Relaxed structures from a DFT study of Cl substituting for Si at the coincidence interface of B20 CoSi(001) with TiN(001)

They can include metastable forms and reference structures, such as a clean host or a free molecule. Learned potentials proposed many of the starting structures, and made any amorphous part.

A periodic cell (ClCo48N36Si47Ti36), relaxed in r2SCAN with the first 34 atoms held:
168
Lattice="8.7644 0 0 0 8.7644 0 0.3739 -0.2169 22.9423" pbc="T T T"
N 5.925 0.057 19.01
N 5.936 2.935 19.006
N 8.79 2.94 19.036
N 2.962 5.871 19.044
Ti 4.413 7.338 19.049
N 2.968 0.06 19.062
N 8.785 0.053 19.064
N 2.959 2.928 19.065
Ti 4.426 4.424 19.058
Ti 1.547 7.343 19.135
Ti 1.506 1.495 19.152
Ti 1.539 4.403 19.208
Ti 7.34 4.397 19.209
N 8.827 5.878 19.2
Ti 7.326 7.345 19.234
Ti 4.462 1.491 19.299
N 5.85 5.879 19.279
Ti 7.349 1.504 19.689
Co 0.425 5.918 21.166
Co 5.097 5.923 21.295
Si 8.553 8.206 21.546
Co 5.052 1.561 21.612
Si 8.507 3.62 21.563
Si 4.158 3.701 21.565
Si 4.182 8.142 21.558
Co 0.649 1.554 21.657
Si 2.824 1.479 22.137
Si 2.768 5.881 22.097
Si 7.205 1.49 22.332
Co 1.906 3.776 22.336
Si 7.161 5.866 22.259
Co 1.953 8.06 22.337
Co 6.333 3.729 22.407
Co 6.362 8.09 22.392
Co 3.73 3.013 0.722
Si 0.229 5.255 0.704
Si 4.606 5.255 0.691
Co 3.752 7.354 0.665
Co 8.153 7.358 0.664
Si 0.272 0.841 0.771
Si 4.625 0.84 0.765
Co 8.138 3.034 0.769
Si 1.602 3.046 1.523
Si 1.619 7.412 1.51
Si 6.002 7.423 1.536
Co 2.49 0.801 1.594
Co 6.881 0.803 1.609
Si 5.98 3.054 1.559
Co 2.479 5.196 1.566
Co 6.864 5.205 1.594
Co 4.666 6.11 2.85
Co 0.29 1.725 2.881
Co 4.673 1.723 2.874
Si 3.794 3.882 2.908
Si 8.185 3.889 2.929
Co 0.286 6.115 2.859
Si 3.801 8.246 2.905
Si 8.19 8.246 2.912
Si 2.433 1.681 3.717
Si 6.814 1.68 3.734
Si 2.432 6.071 3.704
Si 6.809 6.071 3.724
Co 1.56 3.929 3.763
Co 5.937 3.93 3.772
Co 1.564 8.298 3.758
Co 5.947 8.299 3.767
Co 3.755 3.006 5.031
Co 8.129 3.008 5.04
Co 3.76 7.392 5.045
Co 8.132 7.39 5.048
Si 0.236 0.853 5.091
Si 4.623 0.855 5.088
Si 0.24 5.255 5.089
Si 4.628 5.258 5.089
Co 2.477 0.807 5.93
Si 1.608 3.054 5.873
Si 5.994 3.06 5.893
Co 2.479 5.228 5.917
Si 1.615 7.44 5.899
Si 5.999 7.446 5.918
Co 6.865 0.799 5.964
Co 6.862 5.22 5.958
Co 0.295 1.731 7.213
Co 4.703 1.726 7.199
Si 3.795 3.904 7.221
Co 0.283 6.134 7.223
Co 4.699 6.142 7.227
Si 8.187 3.888 7.255
Si 3.817 8.282 7.305
Si 8.188 8.258 7.326
Si 2.41 1.67 8.032
Co 1.566 3.93 8.008
Si 6.801 1.67 8.094
Co 5.907 3.979 8.068
Si 2.439 6.072 8.065
Si 6.839 6.081 8.146
Co 1.563 8.274 8.114
Co 5.973 8.313 8.187
Co 3.791 2.966 9.252
Co 8.082 2.978 9.286
Co 3.788 7.377 9.392
Si 0.26 0.885 9.537
Si 0.258 5.166 9.476
Co 8.215 7.368 9.505
Si 4.678 5.284 9.6
Si 4.683 0.806 9.659
Si 5.933 3.012 10.093
Co 2.475 0.693 10.204
Co 2.478 5.205 10.179
Co 6.894 5.118 10.331
Si 1.652 7.347 10.326
Si 6.074 7.392 10.336
Co 6.899 0.935 10.506
Cl 2.227 2.97 10.684
Ti 8.826 5.862 12.139
Ti 8.844 0.018 12.227
N 7.362 1.441 12.534
Ti 2.968 0.036 12.609
Ti 2.962 5.863 12.637
Ti 5.87 -0.017 12.676
Ti 5.913 2.934 12.689
N 7.39 4.436 12.681
Ti 5.899 5.884 12.658
N 1.49 7.313 12.704
N 1.464 1.463 12.841
N 4.43 1.488 12.762
Ti 8.812 2.959 12.797
N 4.43 4.406 12.776
N 1.451 4.451 12.84
N 4.382 7.32 12.766
N 7.456 7.305 12.815
Ti 3.012 2.946 12.856
N 2.962 0.02 14.809
N 5.911 0.013 14.796
Ti 4.436 1.469 14.849
Ti 7.367 1.453 14.781
N 5.903 2.945 14.809
N 8.806 2.942 14.828
Ti 7.36 4.433 14.84
N 2.96 5.87 14.819
N 5.905 5.875 14.826
Ti 4.432 7.331 14.842
Ti 7.393 7.322 14.791
N 8.809 0.018 14.852
Ti 1.485 1.442 14.851
N 2.958 2.946 14.869
Ti 1.473 4.44 14.857
Ti 4.439 4.423 14.879
N 8.809 5.87 14.948
Ti 1.487 7.329 14.867
N 7.356 1.486 16.913
Ti 2.978 0.031 16.987
Ti 8.778 0.03 17.048
Ti 5.911 0.062 16.978
N 1.496 1.483 17.018
N 4.44 1.489 17.012
Ti 2.982 2.942 16.978
Ti 5.914 2.921 16.979
Ti 8.779 2.942 16.984
N 4.44 4.409 16.998
N 7.352 4.417 17.037
Ti 2.949 5.872 16.976
Ti 5.902 5.871 16.99
N 1.495 7.34 17.038
N 4.437 7.334 16.984
N 1.499 4.411 17.065
Ti 8.81 5.873 17.087
N 7.354 7.328 17.058

A periodic cell (ClCo48N36Si47Ti36), relaxed in r2SCAN with the first 34 atoms held:
168
Lattice="8.7644 0 0 0 8.7644 0 0.3739 -0.2169 22.9423" pbc="T T T"
N 5.925 0.057 19.01
N 5.936 2.935 19.006
N 8.79 2.94 19.036
N 2.962 5.871 19.044
Ti 4.413 7.338 19.049
N 2.968 0.06 19.062
N 8.785 0.053 19.064
N 2.959 2.928 19.065
Ti 4.426 4.424 19.058
Ti 1.547 7.343 19.135
Ti 1.506 1.495 19.152
Ti 1.539 4.403 19.208
Ti 7.34 4.397 19.209
N 8.827 5.878 19.2
Ti 7.326 7.345 19.234
Ti 4.462 1.491 19.299
N 5.85 5.879 19.279
Ti 7.349 1.504 19.689
Co 0.425 5.918 21.166
Co 5.097 5.923 21.295
Si 8.553 8.206 21.546
Co 5.052 1.561 21.612
Si 8.507 3.62 21.563
Si 4.158 3.701 21.565
Si 4.182 8.142 21.558
Co 0.649 1.554 21.657
Si 2.824 1.479 22.137
Si 2.768 5.881 22.097
Si 7.205 1.49 22.332
Co 1.906 3.776 22.336
Si 7.161 5.866 22.259
Co 1.953 8.06 22.337
Co 6.333 3.729 22.407
Co 6.362 8.09 22.392
Co 3.726 3.016 0.733
Si 0.228 5.256 0.719
Si 4.603 5.257 0.705
Co 3.748 7.357 0.676
Co 8.15 7.36 0.675
Si 0.271 0.845 0.783
Si 4.622 0.844 0.778
Co 8.135 3.035 0.78
Si 1.598 3.051 1.542
Si 1.615 7.42 1.526
Co 2.486 0.806 1.618
Co 6.876 0.807 1.627
Si 5.975 3.058 1.574
Co 2.474 5.2 1.588
Co 6.86 5.208 1.612
Si 5.997 7.429 1.552
Co 0.287 1.732 2.906
Co 4.665 1.732 2.9
Si 3.787 3.887 2.934
Co 0.282 6.125 2.881
Co 4.658 6.121 2.873
Si 3.795 8.255 2.936
Si 8.185 8.256 2.939
Si 8.179 3.893 2.953
Si 2.425 6.084 3.736
Si 6.805 6.082 3.748
Si 2.427 1.688 3.752
Si 6.805 1.688 3.764
Co 1.553 3.939 3.799
Co 5.928 3.937 3.801
Co 1.558 8.312 3.797
Co 5.938 8.31 3.8
Si 0.229 0.868 5.138
Si 4.612 0.874 5.139
Co 3.738 3.018 5.072
Co 8.12 3.013 5.074
Si 0.236 5.27 5.12
Si 4.611 5.267 5.113
Co 3.746 7.412 5.089
Co 8.131 7.408 5.085
Si 1.601 3.063 5.923
Si 5.978 3.067 5.94
Co 2.467 0.834 6.002
Co 6.845 0.828 6.011
Co 2.47 5.237 5.963
Co 6.852 5.225 5.974
Si 1.615 7.473 5.961
Si 5.993 7.459 5.954
Co 4.693 6.129 7.241
Co 0.283 1.744 7.269
Co 4.672 1.761 7.263
Si 3.793 3.916 7.295
Si 8.155 3.894 7.271
Co 0.28 6.156 7.261
Si 3.844 8.324 7.368
Si 8.184 8.28 7.352
Co 1.525 3.983 8.061
Co 5.934 3.991 8.136
Si 2.425 6.098 8.104
Si 6.743 1.634 8.2
Si 2.448 1.708 8.172
Si 6.827 6.08 8.152
Co 5.997 8.265 8.207
Co 1.569 8.371 8.246
Co 8.089 3.044 9.356
Co 3.655 3.152 9.411
Co 3.811 7.283 9.373
Si 8.896 0.905 9.547
Si 0.215 5.232 9.517
Co 8.167 7.387 9.518
Si 4.637 5.231 9.697
Si 5.809 2.948 10.096
Si 1.48 3.126 10.131
Co 2.392 5.221 10.285
Si 6.1 7.287 10.338
Si 1.574 7.354 10.317
Co 6.89 5.026 10.461
Cl 4.12 0.275 10.578
Co 2.041 0.959 10.627
Co 6.954 0.953 10.587
Ti 8.85 5.866 12.157
Ti 8.827 -0.029 12.417
Ti 2.97 3 12.369
N 7.339 1.428 12.516
N 7.367 4.442 12.541
N 1.537 1.443 12.59
Ti 8.802 2.943 12.627
Ti 2.972 5.863 12.634
Ti 5.855 -0.048 12.655
Ti 5.878 2.933 12.677
Ti 5.89 5.9 12.663
Ti 3.02 0.011 12.759
N 4.422 1.533 12.85
N 1.464 4.426 12.789
N 4.42 4.405 12.77
N 1.505 7.286 12.78
N 4.392 7.28 12.837
N 7.423 7.284 12.832
Ti 7.369 1.46 14.72
N 2.962 0.02 14.827
N 5.909 0.017 14.794
N 8.824 0.025 14.758
Ti 1.504 1.494 14.789
Ti 4.424 1.514 14.835
N 2.953 2.945 14.805
N 5.911 2.95 14.786
N 8.808 2.932 14.751
Ti 1.488 4.39 14.786
Ti 4.414 4.387 14.847
Ti 7.382 4.417 14.814
N 2.961 5.856 14.824
N 5.907 5.853 14.833
Ti 7.387 7.31 14.811
N 8.816 5.855 14.921
Ti 1.484 7.309 14.861
Ti 4.45 7.312 14.878
N 7.365 1.486 16.882
Ti 2.983 0.039 16.965
Ti 8.78 0.033 17.025
Ti 5.921 0.059 16.989
N 1.498 1.485 16.963
N 4.44 1.494 17.005
Ti 2.978 2.95 17.006
Ti 5.916 2.917 16.966
Ti 8.789 2.938 16.966
N 1.499 4.403 17.047
N 4.439 4.403 16.986
N 7.355 4.409 17.012
Ti 2.946 5.855 16.978
Ti 5.906 5.865 16.997
N 1.498 7.339 17.037
N 4.44 7.333 16.99
N 7.358 7.327 17.048
Ti 8.813 5.864 17.073

A periodic cell (ClCo48N36Si47Ti36), relaxed in r2SCAN with the first 34 atoms held:
168
Lattice="8.7644 0 0 0 8.7644 0 0.3739 -0.2169 22.9423" pbc="T T T"
N 5.925 0.057 19.01
N 5.936 2.935 19.006
N 8.79 2.94 19.036
N 2.962 5.871 19.044
Ti 4.413 7.338 19.049
N 2.968 0.06 19.062
N 8.785 0.053 19.064
N 2.959 2.928 19.065
Ti 4.426 4.424 19.058
Ti 1.547 7.343 19.135
Ti 1.506 1.495 19.152
Ti 1.539 4.403 19.208
Ti 7.34 4.397 19.209
N 8.827 5.878 19.2
Ti 7.326 7.345 19.234
Ti 4.462 1.491 19.299
N 5.85 5.879 19.279
Ti 7.349 1.504 19.689
Co 0.425 5.918 21.166
Co 5.097 5.923 21.295
Si 8.553 8.206 21.546
Co 5.052 1.561 21.612
Si 8.507 3.62 21.563
Si 4.158 3.701 21.565
Si 4.182 8.142 21.558
Co 0.649 1.554 21.657
Si 2.824 1.479 22.137
Si 2.768 5.881 22.097
Si 7.205 1.49 22.332
Co 1.906 3.776 22.336
Si 7.161 5.866 22.259
Co 1.953 8.06 22.337
Co 6.333 3.729 22.407
Co 6.362 8.09 22.392
Co 3.725 3.017 0.729
Si 0.226 5.256 0.711
Si 4.601 5.257 0.698
Co 3.746 7.357 0.672
Co 8.15 7.36 0.671
Si 0.269 0.845 0.776
Si 4.621 0.844 0.771
Co 8.134 3.037 0.775
Si 1.597 3.051 1.534
Si 1.614 7.417 1.519
Si 5.995 7.427 1.543
Co 2.483 0.807 1.607
Co 6.875 0.809 1.617
Si 5.974 3.059 1.567
Co 2.472 5.199 1.579
Co 6.858 5.209 1.603
Co 0.283 1.734 2.893
Co 4.661 1.734 2.887
Si 3.785 3.888 2.925
Si 8.176 3.895 2.944
Co 0.279 6.121 2.872
Co 4.654 6.117 2.863
Si 3.791 8.255 2.917
Si 8.182 8.253 2.922
Si 2.425 1.694 3.736
Si 6.804 1.694 3.742
Si 2.421 6.076 3.725
Si 6.798 6.081 3.733
Co 1.552 3.937 3.787
Co 5.927 3.94 3.789
Co 1.555 8.309 3.776
Co 5.933 8.312 3.777
Si 0.229 0.868 5.104
Si 4.612 0.878 5.112
Co 3.74 3.022 5.065
Co 8.114 3.019 5.067
Si 0.23 5.263 5.107
Si 4.604 5.264 5.109
Co 3.74 7.405 5.06
Co 8.123 7.401 5.061
Si 1.598 3.068 5.913
Si 5.971 3.077 5.923
Si 1.603 7.454 5.921
Si 5.975 7.46 5.921
Co 2.471 0.833 5.963
Co 6.846 0.82 5.961
Co 2.467 5.22 5.967
Co 6.843 5.238 5.964
Co 0.274 1.746 7.226
Co 0.27 6.147 7.242
Co 4.655 6.158 7.243
Co 4.675 1.761 7.263
Si 3.783 3.906 7.323
Si 8.152 3.906 7.277
Si 3.793 8.304 7.317
Si 8.172 8.277 7.316
Si 2.408 1.69 8.094
Si 6.81 1.678 8.074
Co 1.51 3.944 8.098
Co 5.923 3.962 8.109
Si 2.405 6.097 8.112
Si 6.804 6.119 8.101
Co 1.534 8.321 8.134
Co 5.953 8.337 8.174
Co 3.666 2.963 9.406
Co 8.091 3.012 9.395
Co 3.722 7.435 9.408
Si 0.271 5.272 9.527
Co 8.181 7.407 9.488
Si 4.6 0.822 9.65
Si 0.237 0.86 9.563
Si 4.578 5.349 9.55
Si 1.512 2.992 10.178
Co 6.859 5.282 10.215
Co 2.398 0.803 10.285
Co 2.433 5.177 10.255
Si 5.992 7.416 10.3
Co 6.885 0.802 10.434
Si 1.631 7.39 10.376
Cl 6.21 3.184 10.461
Ti 8.816 5.859 12.144
Ti 8.834 0.008 12.243
Ti 2.931 2.932 12.305
N 7.35 1.431 12.519
Ti 2.988 5.844 12.632
Ti 2.993 0.03 12.665
Ti 5.89 -0.017 12.691
N 4.423 1.493 12.738
Ti 8.808 2.951 12.736
N 4.436 4.384 12.744
Ti 5.931 5.877 12.7
N 1.499 7.305 12.685
N 4.411 7.311 12.748
N 1.477 1.48 12.788
Ti 5.847 2.928 12.818
N 1.468 4.427 12.795
N 7.398 4.435 12.772
N 7.445 7.301 12.81
N 2.962 0.017 14.793
N 5.908 0.018 14.796
N 8.825 0.02 14.832
Ti 7.382 1.444 14.782
Ti 1.508 1.48 14.795
Ti 4.404 1.489 14.82
N 2.959 2.94 14.833
N 5.908 2.937 14.831
N 8.812 2.938 14.816
Ti 1.504 4.402 14.794
Ti 7.384 4.44 14.837
N 2.963 5.866 14.8
N 5.906 5.864 14.835
Ti 1.488 7.323 14.843
Ti 4.448 7.324 14.838
Ti 7.398 7.32 14.814
Ti 4.407 4.392 14.858
N 8.827 5.861 14.943
N 7.362 1.485 16.913
Ti 2.98 0.038 16.967
Ti 8.783 0.032 17.037
Ti 5.92 0.055 16.974
N 1.501 1.484 17.002
N 4.436 1.49 16.996
Ti 2.979 2.947 17.015
Ti 5.909 2.919 16.955
Ti 8.79 2.938 16.989
N 4.436 4.405 16.988
N 7.356 4.414 17.044
Ti 2.953 5.858 16.963
Ti 5.903 5.872 16.983
N 1.501 7.338 17.029
N 4.436 7.332 16.982
N 1.503 4.406 17.052
Ti 8.817 5.872 17.082
N 7.359 7.327 17.054

A periodic cell (ClCo48N36Si47Ti36), relaxed in r2SCAN with the first 34 atoms held:
168
Lattice="8.7644 0 0 0 8.7644 0 0.3739 -0.2169 22.9423" pbc="T T T"
N 5.925 0.057 19.01
N 5.936 2.935 19.006
N 8.79 2.94 19.036
N 2.962 5.871 19.044
Ti 4.413 7.338 19.049
N 2.968 0.06 19.062
N 8.785 0.053 19.064
N 2.959 2.928 19.065
Ti 4.426 4.424 19.058
Ti 1.547 7.343 19.135
Ti 1.506 1.495 19.152
Ti 1.539 4.403 19.208
Ti 7.34 4.397 19.209
N 8.827 5.878 19.2
Ti 7.326 7.345 19.234
Ti 4.462 1.491 19.299
N 5.85 5.879 19.279
Ti 7.349 1.504 19.689
Co 0.425 5.918 21.166
Co 5.097 5.923 21.295
Si 8.553 8.206 21.546
Co 5.052 1.561 21.612
Si 8.507 3.62 21.563
Si 4.158 3.701 21.565
Si 4.182 8.142 21.558
Co 0.649 1.554 21.657
Si 2.824 1.479 22.137
Si 2.768 5.881 22.097
Si 7.205 1.49 22.332
Co 1.906 3.776 22.336
Si 7.161 5.866 22.259
Co 1.953 8.06 22.337
Co 6.333 3.729 22.407
Co 6.362 8.09 22.392
Co 3.735 3.006 0.73
Si 0.234 5.247 0.717
Si 4.61 5.247 0.705
Co 3.756 7.347 0.67
Co 8.158 7.35 0.669
Si 0.278 0.836 0.778
Si 4.63 0.836 0.774
Co 8.143 3.026 0.776
Si 1.608 3.035 1.535
Si 1.624 7.401 1.52
Si 6.007 7.412 1.545
Co 2.497 0.788 1.611
Co 6.888 0.791 1.621
Si 5.985 3.044 1.569
Co 2.485 5.181 1.582
Co 6.871 5.192 1.607
Co 0.302 1.709 2.898
Co 4.683 1.71 2.895
Si 3.803 3.863 2.933
Si 8.194 3.871 2.948
Co 0.297 6.098 2.878
Co 4.676 6.094 2.869
Si 3.812 8.232 2.922
Si 8.199 8.229 2.927
Si 2.446 1.662 3.742
Si 2.441 6.046 3.727
Si 6.819 6.048 3.745
Si 6.825 1.66 3.754
Co 1.572 3.905 3.792
Co 5.95 3.906 3.795
Co 1.574 8.277 3.781
Co 5.959 8.28 3.788
Si 0.25 0.827 5.112
Si 4.64 0.837 5.119
Co 3.768 2.985 5.072
Co 8.143 2.978 5.066
Si 0.254 5.227 5.118
Si 4.634 5.224 5.111
Co 3.764 7.369 5.059
Co 8.149 7.361 5.07
Si 1.632 3.021 5.915
Si 6.006 3.034 5.931
Si 1.629 7.406 5.929
Si 6.016 7.412 5.941
Co 2.5 0.78 5.962
Co 6.875 0.766 5.996
Co 2.494 5.173 5.954
Co 6.88 5.19 5.985
Co 0.314 1.688 7.233
Co 4.71 6.112 7.206
Co 4.722 1.698 7.251
Si 8.199 3.855 7.279
Co 0.298 6.091 7.266
Si 3.847 8.245 7.324
Si 8.199 8.211 7.338
Si 3.845 3.902 7.352
Si 2.453 1.626 8.073
Si 6.841 1.631 8.132
Co 1.583 3.885 8.096
Co 5.985 3.913 8.111
Si 2.455 6.028 8.087
Co 1.579 8.275 8.144
Si 6.788 6.025 8.226
Co 5.984 8.272 8.254
Co 3.728 2.853 9.375
Co 8.166 2.953 9.358
Co 3.684 7.375 9.408
Si 0.261 5.165 9.506
Co 8.246 7.337 9.511
Si 0.275 0.838 9.575
Si 4.658 0.779 9.709
Si 5.899 2.957 10.082
Si 1.554 2.933 10.164
Co 2.443 0.757 10.291
Co 2.356 5.166 10.263
Si 1.607 7.396 10.389
Si 6.284 7.522 10.438
Co 7.065 4.979 10.537
Cl 4.442 5.667 10.493
Co 6.944 0.962 10.552
Ti 8.844 5.901 12.185
Ti 8.835 0.022 12.266
Ti 2.939 2.933 12.295
N 7.342 1.46 12.529
N 7.342 4.477 12.543
Ti 2.971 0.054 12.644
Ti 8.814 2.979 12.649
Ti 5.852 5.94 12.591
Ti 5.863 -0.006 12.694
Ti 5.857 2.959 12.699
Ti 2.979 5.861 12.701
N 1.502 7.332 12.729
N 1.465 1.504 12.791
N 4.414 1.507 12.756
N 1.462 4.447 12.785
N 4.401 4.375 12.846
N 7.435 7.328 12.837
N 4.368 7.369 12.836
N 2.95 0.041 14.807
N 5.899 0.04 14.803
N 8.812 0.039 14.825
Ti 1.49 1.509 14.793
Ti 4.401 1.516 14.816
Ti 7.372 1.474 14.754
N 2.945 2.955 14.84
N 5.902 2.955 14.786
N 8.792 2.962 14.775
Ti 1.486 4.407 14.795
Ti 7.358 4.453 14.811
N 2.95 5.88 14.818
N 5.895 5.879 14.82
Ti 7.38 7.333 14.809
Ti 4.411 4.393 14.863
N 8.81 5.874 14.907
Ti 1.474 7.344 14.857
Ti 4.44 7.346 14.87
N 7.357 1.498 16.892
Ti 2.974 0.047 16.978
Ti 8.777 0.043 17.035
Ti 5.914 0.067 16.982
N 1.494 1.493 17.002
N 4.434 1.499 16.997
Ti 5.906 2.929 16.96
Ti 8.784 2.95 16.979
Ti 2.976 2.953 17.014
N 1.494 4.413 17.049
N 4.434 4.41 16.993
N 7.35 4.419 17.009
Ti 2.946 5.865 16.967
Ti 5.901 5.877 17.009
N 1.494 7.346 17.033
N 4.432 7.343 16.988
N 7.353 7.335 17.049
Ti 8.809 5.878 17.068

A periodic cell (ClCo48N36Si47Ti36), relaxed in r2SCAN with the first 34 atoms held:
168
Lattice="8.7644 0 0 0 8.7644 0 0.3739 -0.2169 22.9423" pbc="T T T"
N 5.925 0.057 19.01
N 5.936 2.935 19.006
N 8.79 2.94 19.036
N 2.962 5.871 19.044
Ti 4.413 7.338 19.049
N 2.968 0.06 19.062
N 8.785 0.053 19.064
N 2.959 2.928 19.065
Ti 4.426 4.424 19.058
Ti 1.547 7.343 19.135
Ti 1.506 1.495 19.152
Ti 1.539 4.403 19.208
Ti 7.34 4.397 19.209
N 8.827 5.878 19.2
Ti 7.326 7.345 19.234
Ti 4.462 1.491 19.299
N 5.85 5.879 19.279
Ti 7.349 1.504 19.689
Co 0.425 5.918 21.166
Co 5.097 5.923 21.295
Si 8.553 8.206 21.546
Co 5.052 1.561 21.612
Si 8.507 3.62 21.563
Si 4.158 3.701 21.565
Si 4.182 8.142 21.558
Co 0.649 1.554 21.657
Si 2.824 1.479 22.137
Si 2.768 5.881 22.097
Si 7.205 1.49 22.332
Co 1.906 3.776 22.336
Si 7.161 5.866 22.259
Co 1.953 8.06 22.337
Co 6.333 3.729 22.407
Co 6.362 8.09 22.392
Co 3.721 3.01 0.734
Si 0.224 5.249 0.719
Si 4.598 5.25 0.706
Co 3.743 7.35 0.676
Co 8.146 7.354 0.675
Si 0.265 0.838 0.781
Si 4.617 0.837 0.776
Co 8.131 3.03 0.78
Si 1.593 3.04 1.54
Si 1.608 7.406 1.525
Si 5.989 7.417 1.55
Co 2.48 0.793 1.617
Co 6.87 0.796 1.625
Si 5.968 3.048 1.573
Co 2.469 5.189 1.588
Co 6.854 5.198 1.611
Co 0.276 1.718 2.903
Co 4.655 1.718 2.899
Si 3.779 3.872 2.937
Co 0.272 6.108 2.885
Co 4.649 6.104 2.876
Si 3.784 8.237 2.933
Si 8.172 8.237 2.937
Si 8.171 3.879 2.953
Si 2.415 1.671 3.749
Si 2.414 6.058 3.739
Si 6.791 6.059 3.749
Si 6.795 1.671 3.758
Co 1.546 3.919 3.801
Co 5.92 3.92 3.804
Co 1.545 8.286 3.795
Co 5.926 8.288 3.8
Si 0.212 0.84 5.121
Si 4.599 0.848 5.125
Co 3.731 2.998 5.079
Co 8.109 2.996 5.074
Si 0.221 5.241 5.127
Si 4.602 5.242 5.132
Co 3.733 7.375 5.084
Co 8.108 7.373 5.085
Si 1.586 3.041 5.923
Si 5.972 3.047 5.939
Si 1.581 7.42 5.947
Co 2.455 0.792 5.98
Co 6.835 0.801 5.991
Co 2.456 5.203 5.982
Co 6.836 5.2 5.988
Si 5.963 7.424 5.952
Co 0.26 1.712 7.241
Co 4.645 1.736 7.256
Si 3.776 3.9 7.309
Si 8.152 3.869 7.29
Co 0.252 6.102 7.284
Co 4.668 6.101 7.304
Si 3.772 8.237 7.337
Si 8.148 8.231 7.355
Si 6.787 1.636 8.145
Si 2.378 1.657 8.094
Co 1.511 3.919 8.11
Si 2.402 6.057 8.147
Co 5.925 8.294 8.148
Co 5.939 3.947 8.163
Si 6.809 6.05 8.166
Co 1.5 8.273 8.171
Co 3.659 3.008 9.391
Co 8.122 2.96 9.368
Si 4.501 0.899 9.498
Co 3.699 7.354 9.451
Si 0.235 0.851 9.599
Si 0.185 5.181 9.572
Co 8.117 7.355 9.603
Si 4.624 5.183 9.723
Si 5.803 2.933 10.132
Si 1.499 2.961 10.182
Co 2.403 0.777 10.285
Co 2.389 5.165 10.284
Si 1.611 7.373 10.4
Cl 6.099 7.729 10.532
Co 6.934 1.052 10.592
Co 6.907 4.816 10.603
Ti 8.858 5.891 12.198
Ti 8.875 0.02 12.317
Ti 2.965 2.942 12.278
Ti 3.016 0.046 12.64
N 7.368 1.456 12.561
Ti 8.827 2.964 12.635
N 7.366 4.46 12.553
Ti 3.01 5.864 12.589
N 4.435 1.495 12.738
Ti 5.881 2.947 12.705
Ti 5.895 5.899 12.709
N 1.533 7.323 12.718
Ti 5.91 0.005 12.762
N 1.499 1.5 12.781
N 1.485 4.443 12.778
N 4.42 4.407 12.777
N 4.423 7.328 12.781
N 7.453 7.316 12.838
N 2.97 0.035 14.792
N 5.909 0.032 14.813
N 8.833 0.035 14.811
Ti 1.511 1.499 14.781
Ti 4.418 1.512 14.812
Ti 7.392 1.472 14.753
N 2.961 2.952 14.829
N 5.909 2.954 14.786
N 8.815 2.956 14.772
Ti 1.506 4.41 14.772
Ti 4.412 4.397 14.843
Ti 7.383 4.436 14.806
N 2.966 5.874 14.805
N 5.908 5.871 14.815
Ti 1.498 7.332 14.84
Ti 7.407 7.327 14.836
N 8.829 5.865 14.901
Ti 4.431 7.333 14.871
N 7.366 1.495 16.895
Ti 2.978 0.043 16.974
Ti 8.788 0.039 17.034
Ti 5.922 0.062 16.969
N 1.503 1.493 16.997
N 4.439 1.497 16.992
Ti 5.914 2.924 16.963
Ti 8.793 2.944 16.983
Ti 2.982 2.952 17.012
N 1.503 4.408 17.045
N 4.438 4.407 16.983
N 7.358 4.415 17.004
Ti 2.951 5.863 16.973
Ti 5.906 5.872 16.97
N 1.502 7.343 17.028
N 4.438 7.338 16.985
Ti 8.82 5.874 17.068
N 7.363 7.33 17.051
